DFT results

- Li3Nd2SmTe6 in C2/m: r2SCAN+rVV10 electron effective mass along the a axis 0.36 mₑ, electron effective mass along [010] 0.36 mₑ, electron effective mass perpendicular to the ab plane 0.44 mₑ
- Sc2TaPt9 in P4/mmm: r2SCAN DOS(E_F) 0.32 per eV per atom
- Li3Pd4Sb in I4/mmm: r2SCAN real permittivity ε′ at 633 nm -5.3, dielectric loss factor ε″ at 633 nm wavelength 14
- SrGe2F6 in C2/c: HSE06 calculated minimum direct energy gap 5.42 eV, calculated SOC-corrected band gap 5.34 eV